bare Re(0001), reaction N2H4 → NH2* + NH2* (dissociative adsorption), 1.05 nm² cell by transition-state theory on RPBE//r2SCAN+rVV10 (remark: r2SCAN+rVV10 missed its lab check on barriers) → log10 of the rate coefficient in s⁻¹ for crossing the barrier out of the adsorbed state at 100 °C 10.3, log10 of the rate coefficient in s⁻¹ for crossing the barrier out of the adsorbed state at 200 °C 10.9, log10 of the rate coefficient in s⁻¹ for crossing the barrier out of the adsorbed state at 300 °C 11.3, log10 of the rate coefficient in s⁻¹ for crossing the barrier out of the adsorbed state at 400 °C 11.6
amorphous Ga-Zn oxide (Ga:Zn = 1:5), O atom (bonded to 2 Ga and 1 Zn; 2.87 Å from the defect) at an O vacancy (charge +2; the missing O was bonded to 1 Ga and 2 Zn; nearest metals Zn at 2.2 Å, Zn at 2.3 Å, Ga at 2.7 Å, Ga at 3.1 Å and Zn at 3.3 Å) by LAK on r2SCAN geometries (remark: such values missed their lab check; a learned potential made the glass; includes a lasting rearrangement of the glass) → ¹⁷O quadrupolar coupling constant C_Q 4.41 MHz
aluminum nitride (AlN), pair made of Zr on the Al site and a H interstitial defect, charge +1, spin 1/2, about Cs symmetry, nucleus: Al with 4 N at 1.88 to 1.90 Å, 4.06 Å from the atom with the most spin by DFT-HSE06 (remark: this charge is never the stable one) → quadrupole coupling constant CQ(²⁷Al) 3.04 MHz, quadrupole asymmetry parameter 0.07, N↑ − N↓ in the atom's Voronoi cell 0.009 electrons, s-orbital spin population in the atom's PAW sphere 0.002 electrons, p-projected spin magnetization within the atom's PAW sphere 0.005 electrons, d-orbital spin population in the atom's PAW sphere 0.002 electrons
O3 on the bare 4H-SiC(11-20) surface, intact molecule, surface coverage 0.93 nm^-2 by r2SCAN+rVV10 (remark: at best metastable, as a reacted form is lower in r2SCAN+rVV10) → total Bader charge summed over the adsorbate atoms, net of nuclear charge -1.40 e, shift in the local vacuum level above the surface upon adsorption 0.31 eV